DFT results

Task: estimate the transition-state theory on ωB97M-V//r²SCAN+rVV10 result for the reaction O-H* + Ru(EtCp)2 → O-Ru(EtCp)* + EtCpH (Ru(EtCp)2 = bis(ethylcyclopentadienyl)ruthenium) at a full inhibitor layer of (dimethylamino)trimethylsilane (bound by SiMe3(NMe2) + H* → SiC3H9* + C2H7N; 2.5 per nm²), less one molecule per cell, on hydroxylated SiO₂(101) in the α-cristobalite phase with 4.9 single (Q³) silanol sites per nm² (at a gas pressure of 10 Pa, in a 1.63 nm² simulation cell) (remark: not checked against measurements; from a constrained structure, not a true saddle; with estimated vibrations).
Answer: Arrhenius activation energy of the reaction from the adsorbed state (250 °C) 2.74 eV, log10 of the rate constant of the reaction from the adsorbed state in s⁻¹ (250 °C) -15.3, log10 of the reverse rate constant in s⁻¹ (250 °C) 3.9 and log10 of the reaction probability per collision (250 °C) -25.7